{"compound": "M-YTaO4", "space_group": "C2/c", "method": "r2SCAN", "remark": "doubtful: it includes the strain energy of another functional's geometry", "ΔE relative to P-4m2 [meV/atom]": -236.0}
{"compound": "M'-LuTaO4", "space_group": "P2/c", "method": "PBEsol", "ΔE relative to P-4m2 [meV/atom]": -168.1}